Relaxed structures from a DFT study of an O vacancy near the interface of amorphous SiO2 on β-Ga2O3(-201)

They can include metastable forms and reference structures, such as a clean host or a free molecule. Learned potentials proposed many of the starting structures, and made any amorphous part.

A reaction's end (Ga60HO155Si33, charge +1), relaxed in r2SCAN:
249
Lattice="10.5862 0 0 0.3246 10.5813 0 0 0 27.0751" pbc="T T T"
Ga 7.947 0.847 0.233
Ga 4.122 6.886 0.289
Ga 10.273 2.967 0.64
H 7.733 9.639 0.598
Ga 1.77 4.823 0.697
O 9.735 1.19 0.777
O 3.52 5.231 0.872
O 5.856 7.264 0.875
O 1.432 3.086 1.126
O 8.949 6.606 1.101
O 2.007 0.35 1.218
Ga 6.421 8.947 1.245
O 3.028 8.063 1.339
O 10.6 8.959 1.267
O 6.928 1.701 1.411
O 6.312 4.505 1.43
O 4.111 2.424 1.476
O 5.139 10.166 1.523
O 9.071 3.922 1.583
O 0.831 6.046 1.688
Ga 0.135 0.118 2.247
Ga 4.571 4.136 2.22
Ga 7.448 3.295 2.341
Ga 6.629 6.145 2.253
Ga 5.293 1.265 2.359
Ga 2.47 2.136 2.413
Ga 3.533 9.642 2.411
Ga 1.583 7.528 2.478
Ga 9.143 8.392 2.465
Ga 9.725 5.472 2.583
O 7.289 8.151 2.854
O 9.472 10.108 3.205
O 0.775 1.543 3.29
O 5.141 5.729 3.349
O 1.697 9.306 3.314
O 3.009 3.695 3.416
O 7.964 5.384 3.449
O 3.479 0.766 3.454
O 5.796 2.92 3.457
O 10.116 7.246 3.525
O 6.369 0.164 3.617
O 8.554 2.312 3.642
O 4.586 8.539 3.631
O 0.181 4.382 3.733
O 2.407 6.515 3.797
Ga 8.027 0.66 4.191
Ga 10.248 2.698 4.229
Ga 6.199 9.12 4.247
Ga 1.887 4.818 4.286
Ga 4.126 6.88 4.301
Ga 1.553 9.427 5.236
Ga 3.413 0.954 5.317
Ga 5.594 3.104 5.281
Ga 7.769 5.245 5.303
Ga 9.972 7.299 5.404
O 3.241 9.837 5.817
O 5.106 1.418 5.856
O 7.296 3.561 5.851
O 9.47 5.618 5.904
O 1.08 7.766 5.866
O 0.054 0.048 5.991
O 6.579 6.444 6.007
O 8.739 8.523 5.984
O 7.897 0.732 6.051
O 2.254 2.162 6.071
O 10.1 2.816 6.086
O 4.435 4.285 6.072
O 1.689 4.926 6.127
O 3.874 7.048 6.122
O 6.037 9.188 6.066
Ga 6.1 0.381 7.134
Ga 0.704 1.565 7.098
Ga 8.305 2.477 7.092
Ga 2.903 3.678 7.141
Ga 10.516 4.543 7.146
Ga 5.064 5.807 7.127
Ga 2.105 6.673 7.123
Ga 7.205 7.943 7.111
Ga 4.241 8.815 7.131
Ga 9.396 10.056 7.052
O 9.506 1.222 8.089
O 3.291 5.424 8.136
O 0.538 6.098 8.13
O 5.465 7.569 8.098
O 2.7 8.215 8.121
O 7.624 9.692 8.077
O 4.859 10.372 8.102
O 6.779 1.894 8.165
O 1.115 3.318 8.17
O 8.957 3.951 8.187
O 10.428 8.953 8.233
O 1.72 0.487 8.306
O 6.118 4.725 8.308
O 8.265 6.821 8.275
O 3.937 2.614 8.368
Ga 7.787 5.163 8.927
Ga 9.944 7.293 8.854
Ga 1.521 9.4 8.874
Ga 3.387 0.953 8.988
Ga 5.606 3.079 8.984
Ga 9.353 1.349 9.944
Ga 3.138 5.536 10.001
Ga 5.278 7.683 9.972
Ga 7.435 9.831 9.961
Ga 0.963 3.431 10.058
O 7.008 8.097 10.396
O 9.165 10.247 10.395
O 4.84 5.973 10.465
O 0.428 1.769 10.575
O 2.649 3.88 10.613
O 9.823 7.318 10.696
O 4.186 8.934 10.675
O 1.319 9.433 10.7
O 5.977 0.386 10.806
O 3.154 1.152 10.793
O 5.622 3.252 10.832
O 7.669 5.213 10.79
O 2.024 6.784 10.753
O 10.362 4.585 10.93
O 8.322 2.297 11.268
Ga 7.98 7.052 11.623
Ga 10.225 9.182 11.621
Ga 0.502 6.188 11.703
Ga 2.699 8.377 11.747
Ga 5.743 4.933 11.822
Ga 1.493 0.707 11.915
Ga 6.429 1.851 11.981
Ga 3.55 2.814 12.03
Ga 8.775 4.146 11.996
Ga 4.669 10.463 11.96
O 8.648 8.665 12.47
O 10.384 0.177 12.65
O 6.372 6.493 12.629
O 2.945 10.01 12.695
O 4.766 1.597 12.791
O 4.2 4.436 12.848
O 0.7 7.866 12.832
O 1.931 2.315 12.93
Ga 9.127 1.415 12.953
O 1.433 5.16 13.012
O 8.973 5.957 12.954
O 3.658 7.288 12.99
O 6.976 3.7 13.167
O 5.706 9.384 13.178
O 7.478 0.755 13.343
O 9.691 3.112 13.355
Ga 3.098 5.702 13.621
Ga 7.481 9.522 13.558
Ga 0.849 3.547 13.746
Ga 5.384 7.65 13.722
Si 8.411 6.579 14.434
Si 0.557 7.887 14.468
O 7.381 7.856 14.538
Si 6.978 3.873 14.83
O 0.863 9.386 14.946
O 1.668 6.862 15.056
O 9.778 7.228 15.053
O 7.788 5.258 15.169
O 4.808 7.245 15.396
O 7.645 2.552 15.512
O 5.486 3.974 15.493
O 0.735 4.196 15.455
O 9.231 0.388 15.604
O 3.138 5.157 15.658
Si 1.499 5.502 15.959
Si 0.466 10.449 16.089
O 1.116 1.161 16.265
Si 8.078 1.264 16.383
O 3.219 2.783 16.413
Si 4.169 4.084 16.406
Si 4.823 8.034 16.764
O 3.871 9.373 16.844
O 6.826 0.354 16.878
O 6.346 8.486 17.157
Si 2.083 2.014 17.276
O 0.935 5.954 17.376
O 0.492 9.578 17.44
O 8.875 1.713 17.707
O 4.473 4.558 17.931
O 4.214 7.129 17.985
Si 6.717 9.807 18.001
O 2.961 1.058 18.213
O 8.037 4.128 18.195
O 1.251 2.972 18.294
Si 3.775 10.12 18.292
O 9.109 6.415 18.692
Si 4.843 5.899 18.806
O 6.443 6.131 18.825
Si 10.731 6.277 18.755
O 5.331 10.16 18.826
Si 8.407 2.711 18.868
Si 0.972 9.215 18.942
O 7.963 9.548 19.019
Si 7.867 5.459 19.107
O 2.562 9.44 19.157
O 0.71 7.669 19.299
O 7.045 2.162 19.572
Si 0.585 3.449 19.703
O 0.506 5.062 19.741
O 10.528 10.101 19.848
O 9.68 2.829 19.854
O 4.269 5.88 20.321
Si 8.979 9.794 20.266
O 7.88 4.979 20.657
O 1.394 3.043 21.019
O 8.09 0.435 21.143
Si 6.924 1.535 21.072
O 5.481 0.852 21.338
O 9.069 8.535 21.296
O 3.302 10.257 21.742
Si 4.364 5.58 21.926
Si 7.276 4.344 22.025
O 7.307 2.725 22.093
Si 4.108 0.805 22.191
O 3.514 2.286 22.175
O 5.711 4.718 22.169
Si 2.308 3.331 22.311
O 3.003 4.789 22.338
O 0.864 8.764 22.516
Si 9.809 8.619 22.738
Si 2.14 9.748 22.815
O 4.487 6.872 22.909
O 8.235 4.896 23.2
O 1.172 0.556 23.312
O 9.284 9.968 23.502
O 9.311 7.319 23.574
O 4.464 0.517 23.747
O 1.411 3.091 23.673
O 3.01 9.14 24.035
Si 8.243 6.211 24.135
O 6.714 6.66 24.238
Si 0.912 1.719 24.375
Si 5.197 7.18 24.362
O 5.49 8.763 24.659
Si 4.334 9.863 24.661
O 9.928 1.551 24.771
Si 8.93 0.247 24.853
O 7.592 0.843 25.539
O 8.659 5.821 25.642
O 4.271 6.664 25.574
O 1.694 1.501 25.799
O 9.619 9.693 26.008
O 3.982 10.381 26.16
O 10.741 7.285 26.31
O 1.57 9.517 26.275
Si 2.174 0.204 26.656
O 10.698 4.692 26.727
Si 10.787 8.836 26.696
Si 9.743 6.078 26.785

A reaction's end (Ga60HO155Si33, charge +1), relaxed in r2SCAN:
249
Lattice="10.5862 0 0 0.3246 10.5813 0 0 0 27.0751" pbc="T T T"
Ga 7.838 0.395 0.418
Ga 4.203 6.9 0.352
Ga 10.27 2.798 0.659
Ga 1.809 4.745 0.696
O 9.74 1 0.912
O 3.55 5.228 0.892
O 9.133 6.525 0.92
O 5.915 7.37 0.992
Ga 6.694 9.074 1.144
O 2.074 0.325 1.231
O 1.418 3.021 1.174
H 9.919 7.897 1.219
O 10.634 8.645 1.169
O 6.953 1.687 1.403
O 3.035 8.041 1.363
O 4.101 2.433 1.486
O 9.098 3.872 1.519
O 6.3 4.574 1.456
O 5.208 10.117 1.6
O 0.9 5.959 1.733
Ga 7.445 3.301 2.216
Ga 4.569 4.142 2.241
Ga 5.315 1.271 2.292
Ga 6.58 6.21 2.336
Ga 3.544 9.648 2.335
Ga 0.083 0.116 2.368
Ga 1.537 7.536 2.436
Ga 2.475 2.118 2.451
Ga 9.724 5.487 2.465
O 7.151 8.179 3.137
O 1.569 9.334 3.296
O 0.762 1.556 3.363
O 5.783 2.962 3.448
O 2.992 3.705 3.434
O 7.995 5.473 3.42
O 5.099 5.75 3.405
O 9.425 10.222 3.389
O 3.44 0.764 3.478
O 10.114 7.257 3.581
O 6.293 0.268 3.698
O 8.523 2.447 3.655
O 4.373 8.602 3.723
O 10.712 4.436 3.755
O 2.328 6.562 3.838
Ga 8.823 8.55 3.763
Ga 7.917 0.859 4.223
Ga 10.237 2.747 4.242
Ga 5.975 9.24 4.228
Ga 1.852 4.835 4.263
Ga 4.051 6.895 4.318
Ga 1.56 9.438 5.221
Ga 3.395 0.971 5.321
Ga 5.572 3.114 5.261
Ga 7.768 5.221 5.258
Ga 10.167 7.088 5.484
O 8.825 8.452 5.737
O 5.081 1.441 5.892
O 7.276 3.558 5.869
O 1.157 7.784 5.938
O 3.216 9.867 5.877
O 0.06 0.036 6.018
O 9.448 5.528 5.968
O 6.597 6.417 6.017
O 7.884 0.742 6.077
O 2.244 2.17 6.096
O 10.091 2.799 6.111
O 4.429 4.284 6.089
O 1.68 4.928 6.131
O 6.023 9.196 6.069
O 3.884 7.042 6.154
Ga 6.091 0.381 7.131
Ga 0.709 1.556 7.108
Ga 8.294 2.487 7.122
Ga 2.905 3.673 7.146
Ga 5.077 5.79 7.125
Ga 7.166 7.919 7.087
Ga 9.415 10.088 7.053
Ga 10.527 4.495 7.194
Ga 2.149 6.655 7.174
Ga 4.234 8.818 7.154
O 7.669 9.638 8.015
O 9.506 1.217 8.104
O 0.53 6.099 8.121
O 5.471 7.559 8.103
O 4.88 10.36 8.135
O 6.781 1.87 8.193
O 1.122 3.308 8.201
O 8.957 3.93 8.239
O 3.295 5.402 8.162
O 8.277 6.826 8.232
O 2.722 8.204 8.175
O 10.421 8.932 8.194
O 1.719 0.482 8.325
O 6.122 4.717 8.319
O 3.936 2.61 8.384
Ga 7.788 5.174 8.925
Ga 9.942 7.288 8.864
Ga 1.512 9.392 8.867
Ga 3.391 0.946 8.999
Ga 5.607 3.07 8.993
Ga 7.446 9.809 9.93
Ga 9.353 1.345 9.962
Ga 3.144 5.517 10.03
Ga 5.279 7.668 9.979
Ga 0.968 3.419 10.089
O 7.019 8.079 10.371
O 9.172 10.228 10.367
O 4.847 5.958 10.475
O 0.43 1.757 10.59
O 2.656 3.862 10.637
O 9.821 7.308 10.698
O 4.191 8.919 10.687
O 1.309 9.414 10.693
O 5.99 0.361 10.787
O 3.156 1.139 10.805
O 5.635 3.242 10.84
O 7.678 5.216 10.791
O 2.019 6.766 10.76
O 10.364 4.576 10.947
O 8.323 2.286 11.282
Ga 7.978 7.047 11.628
Ga 10.22 9.175 11.621
Ga 0.498 6.179 11.72
Ga 2.692 8.364 11.745
Ga 5.752 4.919 11.839
Ga 1.492 0.7 11.927
Ga 6.438 1.823 11.962
Ga 8.772 4.141 12.009
Ga 4.666 10.446 11.956
Ga 3.557 2.8 12.051
O 8.638 8.665 12.46
O 10.376 0.169 12.645
O 6.372 6.495 12.626
O 2.938 9.995 12.694
O 4.78 1.577 12.785
O 0.697 7.863 12.833
O 1.935 2.303 12.948
O 4.207 4.424 12.86
Ga 9.129 1.408 12.987
O 1.439 5.15 13.022
O 8.979 5.958 12.961
O 3.657 7.275 12.985
O 6.983 3.717 13.173
O 5.704 9.377 13.175
O 7.474 0.747 13.344
O 9.696 3.106 13.366
Ga 3.104 5.693 13.633
Ga 7.478 9.516 13.562
Ga 5.379 7.646 13.719
Ga 0.854 3.541 13.763
Si 8.418 6.583 14.441
Si 0.564 7.894 14.472
O 7.384 7.856 14.539
Si 6.981 3.88 14.838
O 0.874 9.396 14.938
O 1.671 6.865 15.057
O 9.782 7.239 15.057
O 7.793 5.264 15.178
O 4.8 7.245 15.391
O 7.649 2.551 15.501
O 5.491 3.979 15.508
O 0.732 4.203 15.465
O 9.242 0.4 15.584
O 3.139 5.156 15.652
Si 1.502 5.508 15.964
Si 0.473 10.455 16.087
O 1.118 1.169 16.279
Si 8.083 1.263 16.373
O 3.216 2.789 16.42
Si 4.168 4.088 16.415
Si 4.815 8.041 16.756
O 3.871 9.386 16.831
O 6.832 0.347 16.857
O 6.342 8.487 17.138
Si 2.086 2.021 17.294
O 0.953 5.963 17.382
O 0.491 9.57 17.427
O 8.878 1.706 17.698
O 4.449 4.571 17.94
O 4.197 7.144 17.977
Si 6.722 9.804 17.986
O 8.04 4.128 18.128
O 2.972 1.063 18.22
O 1.261 2.975 18.32
Si 3.779 10.123 18.287
O 9.106 6.417 18.648
Si 8.401 2.725 18.841
Si 4.833 5.919 18.801
O 6.434 6.141 18.754
Si 10.727 6.286 18.75
O 5.337 10.155 18.813
Si 0.97 9.222 18.935
Si 7.855 5.462 19.035
O 7.972 9.543 18.996
O 2.562 9.439 19.143
O 0.693 7.68 19.299
O 7.03 2.187 19.535
Si 0.575 3.462 19.719
O 0.496 5.076 19.742
O 9.665 2.849 19.836
O 10.53 10.124 19.826
Si 8.981 9.814 20.247
O 4.287 5.92 20.327
O 7.837 4.965 20.573
Si 6.912 1.557 21.037
O 8.079 0.46 21.1
O 1.355 3.065 21.056
O 5.465 0.885 21.299
O 9.078 8.577 21.295
O 3.293 10.293 21.734
Si 4.365 5.593 21.933
Si 7.266 4.356 21.962
O 7.307 2.741 22.056
O 5.703 4.714 22.147
Si 4.107 0.834 22.177
O 3.506 2.313 22.171
Si 2.297 3.351 22.332
O 2.994 4.811 22.329
O 0.867 8.808 22.527
Si 9.805 8.687 22.745
Si 2.148 9.783 22.825
O 4.514 6.857 22.947
O 8.257 4.954 23.075
O 1.183 0.584 23.34
O 9.287 10.042 23.499
O 9.305 7.378 23.562
O 4.494 0.538 23.722
O 1.432 3.106 23.715
O 3.042 9.171 24.028
Si 8.281 6.214 24.076
O 6.755 6.638 24.292
Si 0.929 1.732 24.421
Si 5.244 7.183 24.389
O 5.535 8.776 24.613
Si 4.383 9.879 24.644
Si 8.97 0.229 24.922
O 9.958 1.557 24.858
O 8.799 5.687 25.5
O 4.342 6.705 25.633
O 7.668 0.74 25.692
O 1.726 1.477 25.834
O 9.774 9.578 25.924
O 0.329 7.153 26.147
O 4.06 10.401 26.152
O 1.706 9.448 26.314
Si 9.884 5.954 26.63
Si 0.342 8.699 26.574
Si 2.248 0.185 26.672
O 0.23 4.574 26.672

A reaction's end (Ga60HO155Si33, charge +1), relaxed in HSE06:
249
Lattice="10.5862 0 0 0.3246 10.5813 0 0 0 27.0751" pbc="T T T"
Ga 7.943 0.87 0.212
Ga 4.129 6.885 0.291
H 7.73 9.637 0.576
Ga 10.265 2.988 0.651
Ga 1.761 4.836 0.7
O 9.718 1.217 0.77
O 3.51 5.239 0.87
O 5.854 7.271 0.892
O 1.426 3.098 1.119
O 8.947 6.613 1.103
O 1.996 0.354 1.21
Ga 6.421 8.955 1.246
O 3.036 8.065 1.342
O 10.578 8.982 1.265
O 6.922 1.704 1.401
O 6.302 4.509 1.439
O 4.103 2.43 1.483
O 5.137 10.169 1.532
O 9.062 3.935 1.594
O 0.826 6.064 1.688
Ga 0.124 0.132 2.238
Ga 4.562 4.141 2.22
Ga 7.438 3.294 2.332
Ga 6.617 6.146 2.259
Ga 5.288 1.272 2.352
Ga 2.462 2.146 2.409
Ga 3.529 9.649 2.41
Ga 1.596 7.532 2.476
Ga 9.14 8.413 2.48
Ga 9.713 5.49 2.585
O 7.288 8.182 2.853
O 9.47 10.127 3.208
O 0.76 1.559 3.273
O 5.128 5.737 3.347
O 1.692 9.306 3.31
O 2.995 3.706 3.406
O 3.462 0.773 3.452
O 5.789 2.925 3.455
O 7.955 5.413 3.453
O 10.102 7.256 3.528
O 6.362 0.181 3.618
O 8.544 2.323 3.64
O 4.581 8.547 3.634
O 0.174 4.393 3.728
O 2.405 6.519 3.798
Ga 8.02 0.673 4.189
Ga 10.237 2.712 4.221
Ga 6.189 9.139 4.241
Ga 1.878 4.826 4.283
Ga 4.121 6.89 4.3
Ga 1.554 9.423 5.234
Ga 3.411 0.952 5.315
Ga 5.595 3.101 5.28
Ga 7.768 5.248 5.304
Ga 9.971 7.298 5.406
O 7.295 3.562 5.843
O 3.24 9.836 5.812
O 5.104 1.416 5.85
O 9.469 5.618 5.899
O 1.079 7.765 5.86
O 0.061 0.041 5.999
O 7.902 0.732 6.047
O 6.582 6.438 6.02
O 8.745 8.518 5.998
O 2.259 2.156 6.082
O 10.103 2.812 6.078
O 4.44 4.277 6.082
O 1.691 4.923 6.123
O 3.877 7.045 6.12
O 6.041 9.187 6.059
Ga 9.396 10.056 7.049
Ga 6.095 0.38 7.132
Ga 0.703 1.564 7.093
Ga 8.302 2.477 7.087
Ga 2.902 3.678 7.139
Ga 10.514 4.543 7.142
Ga 5.064 5.806 7.125
Ga 2.103 6.674 7.121
Ga 7.204 7.944 7.109
Ga 4.238 8.815 7.129
O 9.501 1.226 8.087
O 6.77 1.899 8.147
O 3.286 5.425 8.134
O 0.531 6.104 8.116
O 5.461 7.573 8.095
O 2.693 8.22 8.109
O 7.617 9.696 8.076
O 4.849 10.378 8.09
O 1.109 3.321 8.168
O 8.95 3.957 8.171
O 10.425 8.953 8.236
O 1.714 0.487 8.309
O 6.116 4.728 8.311
O 8.264 6.822 8.277
O 3.934 2.618 8.373
Ga 7.785 5.165 8.921
Ga 9.942 7.294 8.851
Ga 1.518 9.4 8.871
Ga 3.38 0.956 8.981
Ga 5.605 3.081 8.978
Ga 9.362 1.336 9.943
Ga 3.143 5.526 10
Ga 5.284 7.673 9.969
Ga 7.441 9.82 9.959
Ga 0.965 3.425 10.055
O 7.011 8.088 10.391
O 9.169 10.239 10.39
O 4.841 5.966 10.462
O 0.431 1.765 10.57
O 2.648 3.873 10.61
O 9.83 7.307 10.693
O 4.195 8.918 10.681
O 1.321 9.413 10.696
O 5.986 0.371 10.809
O 3.153 1.144 10.787
O 5.643 3.248 10.824
O 7.679 5.208 10.785
O 2.036 6.77 10.766
O 10.371 4.578 10.935
O 8.33 2.287 11.263
Ga 7.979 7.043 11.621
Ga 10.229 9.172 11.619
Ga 0.507 6.184 11.7
Ga 2.708 8.369 11.745
Ga 5.743 4.925 11.82
Ga 1.495 0.702 11.914
Ga 6.43 1.841 11.972
Ga 3.543 2.804 12.03
Ga 8.778 4.141 11.989
Ga 4.671 10.454 11.954
O 8.644 8.658 12.455
O 10.382 0.176 12.634
O 6.368 6.486 12.623
O 2.946 10.004 12.681
O 4.766 1.59 12.772
O 4.195 4.428 12.833
O 0.69 7.858 12.837
Ga 9.125 1.412 12.937
O 1.927 2.312 12.924
O 1.431 5.155 13.016
O 8.963 5.95 12.951
O 3.656 7.28 13.002
O 6.974 3.691 13.169
O 5.704 9.374 13.173
O 7.483 0.744 13.332
O 9.692 3.104 13.342
Ga 7.477 9.515 13.539
Ga 3.097 5.69 13.612
Ga 0.845 3.543 13.741
Ga 5.384 7.644 13.724
Si 8.402 6.571 14.424
Si 0.544 7.879 14.471
O 7.383 7.852 14.523
Si 6.973 3.866 14.827
O 9.767 7.215 15.047
O 0.838 9.378 14.953
O 1.654 6.858 15.061
O 7.779 5.252 15.161
O 0.744 4.188 15.448
O 4.821 7.255 15.405
O 7.636 2.548 15.515
O 5.482 3.97 15.49
O 9.237 0.401 15.627
O 3.136 5.157 15.65
Si 1.496 5.496 15.954
Si 0.466 10.447 16.098
O 1.131 1.148 16.276
Si 8.079 1.273 16.397
O 3.22 2.795 16.428
Si 4.172 4.092 16.407
Si 4.84 8.037 16.772
O 6.834 0.359 16.897
O 3.884 9.37 16.851
O 6.361 8.493 17.159
Si 2.095 2.006 17.284
O 0.93 5.935 17.372
O 0.495 9.576 17.445
O 8.868 1.732 17.717
O 4.488 4.575 17.924
O 4.24 7.138 17.999
Si 6.723 9.808 18.011
O 2.987 1.055 18.207
O 8.035 4.134 18.218
O 1.261 2.948 18.308
Si 3.784 10.116 18.296
O 9.124 6.406 18.718
Si 4.859 5.903 18.814
Si 10.745 6.267 18.756
O 5.336 10.15 18.833
Si 8.409 2.719 18.886
O 6.456 6.134 18.852
Si 0.975 9.209 18.941
O 7.961 9.546 19.033
Si 7.877 5.46 19.132
O 2.561 9.45 19.155
O 0.73 7.659 19.285
O 7.055 2.167 19.595
Si 0.597 3.444 19.708
O 0.531 5.055 19.737
O 10.525 10.082 19.848
O 9.69 2.836 19.858
O 4.28 5.872 20.327
Si 8.979 9.787 20.274
O 7.889 4.973 20.678
O 1.398 3.043 21.027
Si 6.932 1.532 21.088
O 8.095 0.43 21.15
O 9.072 8.532 21.303
O 5.49 0.849 21.353
O 3.313 10.248 21.748
Si 4.374 5.572 21.929
Si 7.281 4.337 22.04
O 7.312 2.72 22.11
Si 4.113 0.799 22.195
O 3.515 2.276 22.17
O 5.718 4.712 22.176
Si 2.317 3.326 22.312
O 3.015 4.779 22.34
O 0.868 8.763 22.517
Si 9.816 8.61 22.74
Si 2.143 9.746 22.813
O 4.494 6.861 22.913
O 8.234 4.89 23.217
O 1.179 0.555 23.3
O 9.286 9.953 23.506
O 9.323 7.308 23.569
O 1.422 3.086 23.673
O 4.46 0.515 23.751
O 3.005 9.14 24.037
Si 8.249 6.213 24.138
O 6.727 6.68 24.23
Si 0.914 1.713 24.363
Si 5.205 7.178 24.361
O 9.929 1.551 24.743
O 5.482 8.763 24.656
Si 4.327 9.861 24.661
Si 8.931 0.252 24.84
O 7.596 0.856 25.52
O 8.656 5.83 25.647
O 4.294 6.66 25.579
O 1.683 1.489 25.789
O 9.619 9.72 26.011
O 3.972 10.38 26.158
O 10.721 7.302 26.314
O 1.564 9.51 26.282
Si 2.166 0.199 26.652
O 10.689 4.708 26.737
Si 10.773 8.85 26.701
Si 9.736 6.091 26.793
